DFT results

formula & space group & system & theory & remark & result \\
\hline
monoclinic zirconia & - & complex formed by Nb replacing Zr and H at an interstitial site, q = 0, point group C1 & r²SCAN & - & bond length r(H–Nb) in the defect centre 1.715 angstrom; total spin moment m$_{spin}$ 0 Bohr magnetons \\
amorphous Al$_2$O$_3$ surface with an OH density of 7.2 nm⁻² & - & MoF6 adsorbed on a full inhibitor layer of (dimethylamino)trimethylsilane (bound by SiMe3(NMe2) + H* → SiC3H9* + C2H7N; 2.7 per nm²), less one molecule per cell,, cell footprint 1.11 nm², gas pressure set to 10 Pa & transition-state theory on rev-vdW-DF2//r2SCAN+rVV10 & not checked against measurements; one patch of a glass that a learned potential made; the slab has a lower form; with estimated vibrations & log10 θ$_{mol}$,eq (fractional, non-reactive) at 400 °C -8.6 \\
gas-phase reaction Hf(nBu)(NMe2)3 → HfH(NMe2)3 + C4H8 & - & C4H8: 1-butene & ωB97M-V//PBE0-D3(BJ) & not checked against measurements & ΔrH(298 K) 110.1 kJ mol⁻¹; reaction Gibbs energy, Δ$_r$G, at T = 298 K and p = 1 bar 59 kJ mol⁻¹; reaction Gibbs energy, Δ$_r$G, at T = 500 K and p = 1 bar 22 kJ mol⁻¹; reaction Gibbs energy, Δ$_r$G, at T = 700 K and p = 1 bar -16 kJ mol⁻¹ \\
polar Pca2₁ phase of HfO$_2$ with 6.25 cat.% Al and compensating vacancies on 1.56% of O sites & - & ε = -1% (biaxial), (111) film, Hf$_{30}$Al$_2$O$_{63}$ SQS supercell, uniform P reversal, oxygen moving across the cation planes via a Pbcm structure & r2SCAN+rVV10 & not checked against measurements & polarization reversal barrier 147.2 meV per formula unit; energy difference between the reversed and initial states at fixed dopant positions 10.7 meV per formula unit; spontaneous polarization P$_s$ (half the switched charge along c) 71.6 μC cm⁻²; projection of the spontaneous electric polarisation onto the film normal 42.3 μC cm⁻² \\
Ti(CH3CH(CH3)OH)(CH3CH(CH3)O)(NH2) adsorbed on N/Ti-terminated TiN(100) & - & - & rev-vdW-DF2 & - & Bader net charge Q$_{ads}$ 0.05 e; work function change upon adsorption at one adsorbate per 1.34 nm² -0.81 eV; ω$_{max}$ of the adsorbate (harmonic) 3604 cm^-1 \\
GaCl$_3$ on a clean silicon (100) surface, p(2×2) reconstruction with asymmetric (buckled) dimers & - & non-dissociative adsorption, θ = 0.85 nm⁻² & RPBE-D3//r2SCAN+rVV10 & the same calculation in r2SCAN+rVV10 missed its lab check; partly dissociated, with a bond stretched by over 18%; counts from the monomer, though the vapour can be largely dimers; at best metastable, as a reacted form is lower in r2SCAN+rVV10 & E$_{slab}$+ads − E$_{slab}$ − E$_{ads}$,free -2.30 eV \\
the gas-phase ligand exchange ScCl3 + Si2H6 → ScHCl2 + SiH3SiH2Cl & - & - & ωB97M-V//ωB97X-D3(BJ) & not checked against measurements & reaction enthalpy ΔH$_r$ (298 K) 128.6 kJ mol⁻¹; free enthalpy of reaction Δ$_r$G at 100 °C and 1 bar 118.4 kJ mol⁻¹; free enthalpy of reaction Δ$_r$G at 200 °C and 1 bar 115.3 kJ mol⁻¹; free enthalpy of reaction Δ$_r$G at 300 °C and 1 bar 112.2 kJ mol⁻¹; free enthalpy of reaction Δ$_r$G at 400 °C and 1 bar 108.9 kJ mol⁻¹ \\
MoI adsorbed on the Mo(111) surface & - & - & optB88-vdW//rev-vdW-DF2 & the same calculation in rev-vdW-DF2 missed its lab check & E$_f$ [reference phases: Mo(s), HI(g), H$_2$(g)] -2.36 eV \\
gaseous GeF2Cl2 & - & - & PBE0-D3(BJ) & - & Ge-F bond distance, center to ligand 1.700 angstrom; Ge-Cl bond distance, center to ligand 2.093 angstrom; IAO partial charge of the central Ge atom 1.54 e; net atomic charge of the central germanium atom by Bader partitioning 2.36 e \\
amorphous indium-gallium oxide (3:1 In:Ga) & - & O atom (bonded to 2 In and 1 Ga; 3.92 Å from the defect) at an O vacancy (charge +2; the missing O was bonded to 3 In; nearest metals In at 2.3 Å, In at 2.4 Å, In at 2.5 Å, In at 2.8 Å and Ga at 3.7 Å) & LAK on r2SCAN geometries & such values missed their lab check; a learned potential made the glass & nuclear quadrupole coupling constant C_Q of ¹⁷O -3.82 MHz \\
bare RuAl(110) & - & O atom (bonded to H and Si, and to Ru of the surface) of intact adsorbed SiMe3(OH), coverage 1.00 per nm² & r2SCAN ΔSCF on r2SCAN+rVV10 geometries & its lab check passed, but had no case like this & BE(O 1s) relative to the Fermi edge with single-line experimental calibration 532.69 eV \\
adsorbed acetylacetonato complex Rh(C$_2$H$_4$)(acac) on Rh(211) & - & acac: acetylacetonate & RPBE//rev-vdW-DF2 & the same calculation in rev-vdW-DF2 missed its lab check & formation energy relative to Rh(s), CH$_4$(g), H$_2$O(g) and H$_2$(g) 8.33 eV \\
amorphous In-Ga-Zn-O (In:Ga:Zn = 3:2:1) & - & O atom (bonded to 3 In; 3.07 Å from the defect) at an O vacancy holding two H (charge 0; as two H on metals; the missing O was bonded to 2 In, 1 Ga and 1 Zn; nearest metals Zn at 1.9 Å, Ga at 2.1 Å, In at 2.5 Å, In at 3.1 Å and In at 3.6 Å) & r²SCAN & such values missed their lab check; a learned potential made the glass & nuclear quadrupole coupling constant C_Q of ¹⁷O 4.58 MHz; η (EFG) 0.44 \\
gas-phase reaction ScBr$_3$ + CH$_3$OH → Sc(CH$_3$O)Br$_2$ + HBr & - & - & r2SCAN-D4//ωB97X-D3(BJ) & the same calculation in ωB97M-V missed its lab check on transition metals' reaction enthalpies & reaction enthalpy ΔH$_r$ (298 K) 8.3 kJ mol⁻¹ \\
amorphous In-Ga-Zn oxide (In:Ga:Zn = 4:1:1) & - & In atom (bonded to 6 O; 3.81 Å from the defect) at interstitial H (charge -1; as a hydroxyl; nearest metals Zn at 2.3 Å, Ga at 2.5 Å, In at 2.5 Å, Zn at 2.7 Å and Ga at 2.8 Å) & r²SCAN & such values missed their lab check, which had only other elements; a learned potential made the glass; it may ionize in a larger cell; metals trap two of the electrons, and in HSE06 such forms are almost never as stable as charge +1 & ¹¹⁵In quadrupolar coupling constant C_Q -175 MHz; η (EFG) 0.07 \\
surface reaction H$_2$(ad) → 2 H(ad) on Ru(0001) with coadsorbed cyclopentadienyl at 1.3 nm⁻² & - & slab cell with a surface area of 1.59 nm² & rev-vdW-DF2 & this method missed its lab check on clean surfaces' barriers; the clean surface's cell may differ in width & ΔE$_{TS}$ relative to the clean surface (gas-phase reference for both) 0.02 eV \\
FeF⁻ formation through loss of neutral CO in DEA to gaseous FeF(CO) & - & - & CCSD(T)//ωB97X-D3(BJ) & not checked against measurements & thermochemical onset at 0 K -0.22 eV \\
oxygen vacancy near the a-HfO$_2$/a-Al$_2$O$_3$ interface & - & d = 0.3 Å from interface 2 into a-Al$_2$O$_3$, first shell 1 Al / 2 Hf & HSE & one site in one model; the glass itself may hold the carrier; the defect moves or rebonds away from this site; not converged with the cell's size; a lower structure may be missing; this method missed its lab check; includes rebonding & offset ΔQ of the potential energy minima in the configuration coordinate diagram, +2/0 18.4 amu^½ Å \\
gaseous CoI3 & - & name: cobalt triiodide & CCSD(T)//ωB97X-D3(BJ) & not checked against measurements & ionization energy without geometry relaxation 8.95 eV; adiabatic ionisation energy to the rearranged cation 8.64 eV; adiabatic electron affinity E$_{ea}$ 4.26 eV \\
Heusler Ni2TiGa & Fm-3m & r2SCAN structure & LAK + Boltzmann transport with a constant relaxation time & the same calculation in r2SCAN missed its lab check on Hall coefficients for a constant mean free path; the lattice has imaginary phonons at 295 K in one or more functionals; the mean Hall coefficient's sign depends on the scattering that is assumed & ordinary low-field Hall coefficient R$_H$ at 295 K (negative for electrons) 0.777 ×10⁻¹⁰ m³/C \\
zinc-blende Si$_{0.5}$Ge$_{0.5}$ & - & B at an interstitial site, ordered alloy, at the energy minimum of the migration path & r²SCAN & a rival form or path lies close; not checked against measurements & V$_{rel}$ (q = +1, E$_F$ = VBM) 15.7 Å^3; defect relaxation volume in charge state +1 at E$_F$ = E$_{CBM}$ 12.9 Å^3 \\
gaseous Zr(NMe2)(OH)3 & - & name: (dimethylamido)trihydroxozirconium & ωB97M-V//ωB97X-D3(BJ) & - & cation relaxation energy (E$_{relaxed}$ − E$_{neutral}$ geometry) -0.69 eV \\
gaseous NiCl2 & - & - & PBE0-D3(BJ) & - & permanent electric dipole moment 0.00 D; ε$_{HOMO}$ -9.29 eV; computed E$_{LUMO}$ − E$_{HOMO}$ 4.77 eV; zero-point energy 6.3 kJ mol⁻¹; S$_m$° (T = 298 K) 284 J/(mol K) \\
amorphous indium-zinc oxide (1:3 In:Zn) & - & O atom (bonded to 3 In and 1 Zn; 3.40 Å from the defect) at interstitial H (charge -1; as a hydroxyl; nearest metals Zn at 2.3 Å, Zn at 2.5 Å, Zn at 2.6 Å, In at 2.7 Å and Zn at 3.0 Å) & r²SCAN & not checked against measurements; a learned potential made the glass; it may ionize in a larger cell; metals trap two of the electrons, and in HSE06 such forms are almost never as stable as charge +1; without the cell's charged background, about 0.2 eV higher per unit of positive charge; with the core hole its sign may differ & initial-state chemical shift of the O 1s binding energy from its mean in the defect-free film 0.01 eV; ΔE$_B$(O 1s, initial state) with respect to the same site in the defect-free cell -0.01 eV \\